DFT results

## ZnInGaO4 [R3m, no. 160], Er incorporated on the In sublattice
r²SCAN results
remark: this charge state isn't settled
nearest-neighbor Er-O distance (charge state +1): 2.23 Å
magnitude of the Er displacement from its lattice site for defect charge +1: 0.20 Å

## hydrogen-terminated Si-face 4H-SiC(0001) surface (one H on each surface Si), band of the symmetric Si-C stretch of CH3 bonded to Si (one mode per cell) at the reacting site after the step Si-H* + SiMe3(NMe2) → Si-SiMe3* + HNMe2, 1.0 nm² cell
r2SCAN+rVV10 results
remark: not checked against measurements; the product may have lower forms
IR band intensity per simulation cell (electric field along the surface normal): 2.4 km/mol

## amorphous In-Ga oxide (In:Ga = 1:5), Ga atom (neighbours O at 1.78, 1.81 and 1.81 Å; H at 1.88 Å; nearest metal In at 3.06 Å; 1.88 Å from the defect) at an O vacancy holding two H (charge +1; as H2; the missing O was bonded to 1 In and 2 Ga; nearest metals Ga at 1.9 Å, Ga at 2.2 Å, In at 2.4 Å, Ga at 3.3 Å and Ga at 3.6 Å)
LAK on r2SCAN geometries results
remark: not checked against measurements; a learned potential made the glass; the isotropic part lacks core polarization; this form is never the stable one in HSE06
⁶⁹Ga isotropic HFC constant: 186 MHz
principal value of A(⁶⁹Ga) with the smallest magnitude: 161 MHz
intermediate-magnitude principal component of the gallium-69 hyperfine interaction: 166 MHz
principal value of A(⁶⁹Ga) with the largest magnitude: 233 MHz

## dissociative electron capture by SnCl2(OH)2 in the gas phase giving SnCl2(OH) + OH⁻
ωB97M-V//ωB97X-D3(BJ) results
remark: not checked against measurements
E_th (thermochemical, 0 K): 1.93 eV

## the reaction Mo((CH3)3CN)* → Mo(CH3C(CH2)(CH3)N)* + H* on Mo/N-terminated β-Mo2N(001)
harmonic transition-state theory on r2SCAN+rVV10//rev-vdW-DF2 results
remark: the same calculation in rev-vdW-DF2 missed its lab check on barriers
log10 of the backward rate constant in site⁻¹ s⁻¹ at 300 °C and unit coverages: 4.9

## gas-phase reaction MoH2Cp2 → MoHCp2 + H
a collision-limit estimate on CCSD(T)//PBE0-D3(BJ) with Lindemann falloff results
remark: not checked against measurements
log10 of the upper-bound rate coefficient in s⁻¹ (300 °C, 100 Pa N2 buffer gas): -9.2

## T-phase (P42/nmc) ZrO2 (001) film with 6 layers of metal ions and vacuum on both sides, indexed on a 3.6 × 3.6 × 5.2 Å cell, with 2 HCl taken up on each face per 26 Å² cell
HSE06 on r2SCAN+rVV10 geometries results
remark: not checked against measurements; sensitive to the arrangement of H; the k-mesh can miss a band edge
average ionization potential of the two surfaces: 8.74 eV
χ (mean of both faces): 4.19 eV
computed band gap (counting any surface states): 4.55 eV

## monoclinic hafnia, nitrogen at the oxygen position (N_O), on the O site with 3 Hf neighbours at a mean 2.08 Å, net spin 1 μB at charge 0 and 0 μB at charge -1, in a metastable form at charge -1
HISS results
remark: one charge is never the lowest (negative U)
total mass-weighted distortion ΔQ (0/-1): 2.89 amu^½ Å
largest shift in atomic position between the relaxed 0 and -1 charge states: 0.14 Å

## substitutional B at a top-layer Si site of Co/Si-terminated CoSi(100)
rev-vdW-DF2 results
remark: this method missed its lab check on pure metals; the clean slab may be magnetic
ΔE for host + BH3(g) → host with B in place of one Si + 3/2 H2(g) + Si(s): 0.28 eV

## reaction Rh(OAc)3(g) + e⁻ → Rh(OAc)2⁻(g) + OAc(g)
r2SCAN-D4//ωB97X-D3(BJ) results
remark: not checked against measurements
E_th (thermochemical, 0 K): 1.57 eV

## W(110) + 14.2 O/nm² (adsorbed on the bare surface), removal of one surface atom as WO3(g), 0.85 nm² cell
RPBE//r2SCAN+rVV10 results
remark: not checked against measurements; an upper bound
lowest-energy removal cost among the sites examined, any ligands taken off the surface: 6.94 eV

## free-standing graphene sheet with a six-atom vacancy (one ring), N substituted at its 6 edge sites and one H2S molecule on top
rev-vdW-DF2 on r2SCAN+rVV10 geometries results
remark: r2SCAN+rVV10 missed its lab check on the few such cases measured; the molecule can also react with the sheet; partly strain, at r2SCAN+rVV10's lattice constant
permeation TS energy (gas-phase reference): 0.70 eV

## H-terminated Si(001)-(2×1), reaction SiH2(g) + H* → SiH3* (insertion in a surface bond) at a surface Si atom, 2.36 nm² cell
RPBE//r2SCAN+rVV10 results
remark: not checked against measurements; a structure isn't fully relaxed
reaction energy ΔE, separated reactants → product: -2.47 eV

## Pca2_1 Hf0.5Zr0.5O2 (001) slab in vacuum (2 cation layers), polar axis c, Hf and Zr in alternate planes, with 2 H2O taken up on each face per 26 Å² cell
r2SCAN on r2SCAN+rVV10 geometries results
remark: not checked against measurements; it may have no barrier to the lower form; sensitive to the arrangement of H; only metastable
electron potential energy in vacuum outside the positive polar surface minus that outside the negative one: -0.33 eV

## amorphous Al2O3 with 7.2 F per nm², surface Al atom (bonded to 2 O and F, and to C of the adsorbate; 0.9 Å below the adsorbate-free surface's top heavy atom) beside reacted AlMe3 (split into C2H6Al (on F) and CH3 (on Al)), coverage 0.90 per nm²
HSE06 ΔSCF on r2SCAN+rVV10 geometries results
remark: its lab check passed, but had no case like this; one small patch, and a learned potential made the glass; the surface is metastable, as it has a lower form; its calibration, in a metal, may not carry over; other products may be lower
BE(Al 2p3/2) relative to E_vac of the surface prior to adsorption (single-line experimental calibration): 80.71 eV

## Si-N bond scission by aqueous H3PO4 in Si(NH2)2F-NHSiH3 (a model cluster for Si3N4), 3 further explicit waters, etchant at 1 mol/L, associative path
ωB97M-V/C-PCM//B3LYP-D4 results
remark: this method missed its lab check; the change with temperature is unreliable; probably overstates the barrier, as another protonated group would leave first; ωB97M-V's Si-N barriers are far below those from measured etch rates
log10 k (Eyring, per bond, k in s⁻¹, 80 °C, 1 M etchant): 8.1
log10 k (Eyring, per bond, k in s⁻¹, 160 °C, 1 M etchant): 7.9

## amorphous Si3N4 with 4.3 NH2 and 4.3 NH per 100 Å² of surface, reaction Mo(PhEt)2 → Mo(PhEt)* + PhEt (Mo(PhEt)2 = bis(ethylbenzene)molybdenum) at a full inhibitor layer of butanal (bound by butanal → C4H8O*; 0.9 per nm²), 1.16 nm² cell, gas at 10 Pa
transition-state theory on r2SCAN+rVV10 results
remark: not checked against measurements; crowded by its periodic images; from a constrained structure, not a true saddle; its edge-sharing tetrahedra may be unusually reactive; one patch of a glass that a learned potential made; the separated products may be too high; the slab has a lower form; with estimated vibrations
log₁₀ of the net reaction rate per surface site (s⁻¹) at 150 °C, side reactions ignored: -13.5
log₁₀ of the net reaction rate per surface site (s⁻¹) at 250 °C, side reactions ignored: -10.3
log₁₀ of the net reaction rate per surface site (s⁻¹) at 350 °C, side reactions ignored: -8.2

## N_O in amorphous In-Ga-Zn-O (In:Ga:Zn = 2:1:3), at an O site originally bonded to Zn at 1.85 Å, Zn at 2.10 Å, In at 2.15 Å
DD-PBE0 results
remark: a learned potential made the glass; not checked against measurements, and a related check on crystals missed; a single hole may be bound too weakly; one site in one model
correlation energy U: -0.46 eV

## single Zr-for-Ni substitution 1.7 Å under the mixed Ni–Si termination of NiSi(111), axes b < a < c, Zr relaxes off the site
BEEF-vdW on rescaled rev-vdW-DF2 geometries results
remark: the same calculation in rev-vdW-DF2 missed its lab check on pure metals; a whole plane shifted sideways, so it may depend on the slab's size; metastable, as a structure with a displaced host atom lies lower
E_sub (Zr from Zr(s), Ni to FM Ni(s)): 0.53 eV

## NiCl2(10-14) with one added NiCl2 unit, reaction Ni(hfac)* + Cl* + Hhfac(g) → Ni(hfac)2* + HCl(g) at the added Ni atom (originally bonded to 4 Cl), 1.44 nm² cell
r2SCAN+rVV10 results
remark: not checked against measurements; crowded by its periodic images
reaction energy of the ligand's uptake: -0.34 eV

## near-interfacial V_O in an amorphous Al2O3/InGaZn4O7 bilayer, both layers amorphous, 5.2 Å into the amorphous Al2O3 from interface 1, total charge +2, reaction: H in the O vacancy + H on a nearby anion → the vacancy + H2
HISS results
remark: one path at one site in one model; an end point may not be fully relaxed; may include a change elsewhere in the stack; the path dips below its end; the reactants have a lower arrangement; the products have a lower arrangement; not checked against measurements
reaction energy: -0.29 eV

## Zr segregant at the N-terminated Cu(111)/WC-type TaN(0001) coincidence interface, one solute atom per 0.66 nm², matched at 4:3 surface cells, rotated by 30°, TaN strained by -0.6% and -0.6%
PBEsol results
remark: the same calculation in r2SCAN missed its lab check; an idealized interface, with no sites tried inside the TaN; the two sides sheared, so it depends on the coverage; the fracture surfaces are metastable
effect of solute on work of separation, per solute atom, Rice-Wang (positive = cohesion-enhancing, negative = embrittling), Cu-side fracture surface carrying the solute: 2.68 eV

## bare TiN(100) slab, reaction Ru(C6H6)(chd) → Ru(chd)* + C6H6* (Ru(C6H6)(chd) = (benzene)(1,3-cyclohexadiene)ruthenium) at a full inhibitor layer of butanethiol (bound by BuSH → C4H9S* + ½ H2; 5.6 per nm²), 1.78 nm² cell
r2SCAN+rVV10 results
remark: not checked against measurements; from a constrained structure, not a true saddle; the inhibitors move aside, over an unknown barrier; the reference layer relaxed to a lower form
apparent activation energy relative to the separated reactants: 6.01 eV
change in transition-state energy on inhibition, inhibited minus uninhibited, most favourable site on each surface: 6.97 eV

## propane adsorbed on bare Cu(111), coverage 1.14 per nm², intact
rev-vdW-DF2 results
remark: the same calculation in r2SCAN+rVV10 missed its lab check
adsorption energy E_ads (negative = exothermic): -0.30 eV

## Cu self-diffusion along the coincidence interface of Cu(111) with bcc Ta(110), matched at 14:10 surface cells, rotated by 10.2°, Ta strained by 3.1% and -2.7%
RPBE results
remark: the same calculation in r2SCAN missed its lab check; an idealized interface
E_m^vac along [-101] for Cu: 0.50 eV
E_m^vac along [1-21] for Cu: 0.50 eV
diffusion barrier of the Cu self-interstitial along [-101]: 0.70 eV
diffusion barrier of the Cu self-interstitial along [1-21]: 0.70 eV

## gas-phase dissociative electron attachment e⁻ + ZnEt(SiMe3) → ZnEt + SiMe3⁻
r2SCAN-D4//ωB97X-D3(BJ) results
remark: not checked against measurements
E_th (thermochemical, 0 K): 1.95 eV

## In-Ga-Zn oxide (amorphous, 2:1:2 metal atomic ratio), Zn atom (bonded to 4 O; 3.50 Å from the defect) at interstitial H (charge -1; as H on metal; nearest metals In at 1.9 Å, In at 2.0 Å, Zn at 3.1 Å, Zn at 3.3 Å and Zn at 3.5 Å)
r²SCAN results
remark: such values missed their lab check; a learned potential made the glass; usually not the lowest form at this charge; includes a lasting rearrangement of the glass
nuclear quadrupole coupling constant C_Q of ⁶⁷Zn: -22.8 MHz
quadrupolar asymmetry parameter η_Q: 0.79

## hydroxylated anatase TiO2(001) with 4.7 terminal OH/nm², etch step HF(g) → F (on 1 Ti) + H (on 1 O) (HF splitting its H-F bond, starting over Ti and O), 1.28 nm² cell
rev-vdW-DF2//r2SCAN+rVV10 results
remark: not checked against measurements
initial-state adsorption energy E_ads (negative values indicate binding): -0.28 eV
ΔE_rxn (separated reactants → product): -0.44 eV

## amorphous In-Zn mixed oxide with a molar In-to-Zn ratio of 1:2, O atom (bonded to 3 In and 1 Zn; to 2 In and 1 Zn without the defect; 2.76 Å from the defect) at an O vacancy holding one H (charge +1; as H on metal; the missing O was bonded to 2 In and 2 Zn; nearest metals Zn at 2.0 Å, Zn at 2.1 Å, In at 2.1 Å, In at 2.4 Å and Zn at 3.4 Å)
LAK on r2SCAN geometries results
remark: such values missed their lab check; a learned potential made the glass
nuclear quadrupole coupling constant C_Q of ¹⁷O: 3.28 MHz

## Zr4Al3 [P6/mmm], 0.2 at.% excess Zr
RPBE + dilute-defect thermodynamics results
remark: the same calculation in r2SCAN missed its lab check on diffusion in compounds
in-plane (⟂ c) effective diffusion activation energy at 300 °C, Al vacancy mechanism, including formation and migration terms: 2.12 eV
apparent basal-plane diffusion activation energy at 300 °C, Zr antisite–vacancy complex mechanism, formation plus migration: 2.20 eV
in-plane (⟂ c) effective diffusion activation energy at 300 °C, divacancy mechanism, including formation and migration terms: 5.07 eV

## scandium trialuminide (Al3Sc) [Pm-3m], Mg_Al at the (111) CTB, a mirror twin
PBEsol on rescaled r2SCAN geometries (VASP) results
remark: not checked against measurements; the reference site may not be converged
segregation energy at the site closest to the fault plane (negative = bound): 0.021 eV
segregation energy at the lowest-energy site near the fault (negative = bound): 0.010 eV

## gaseous BCl3(AsH3)⁻, doublet, in loosely held pieces, anion of: (arsine)trichloroboron
ωB97X-D3(BJ) results
Hirshfeld partial charge on boron: -0.02 e
net charge on each Cl atom from Hirshfeld population analysis: -0.28 e
spin population (Hirshfeld) of the boron atom: 0.03
Hirshfeld spin on each Cl: 0.01